LiBaOH in P4/nmm, tetragonal was studied in LDA, where its low-frequency dielectric constant equals 19.6.